{"formula": "periclase (MgO)", "case": "point defect Br_O, charge state +1", "xc": "PBEsol", "radial distance R of the 6 nearest Mg atoms from Br [Å]": 2.33, "stretching force constant between bromine and each of its 6 nearest magnesium atoms [eV/Å²]": 8.3}